Calculated properties

Q: What does r2SCAN with semicore states give for a Ga atom (bonded to 4 O at 1.83 to 1.90 Å) in amorphous InGaZnO4 (defect-free, quenched sample 7) (remark: such values missed their lab check; a learned potential made the glass)?
A: The nuclear quadrupole coupling constant C_Q of ⁷¹Ga is -15.9 MHz.